Computed values

We ran r²SCAN on the (100) surface of Sc2Ge (space group P4/nmm) (10.1 Å film) and found that its density of states within about 0.2 eV of the Fermi level is 0.872 states/eV per atom. When the (001) YNi4As2 surface (space group P42/mnm, #136) (3.7 Å thin film) is calculated with r²SCAN, the density of states within about 0.2 eV of the Fermi level is 0.802 states/eV per atom.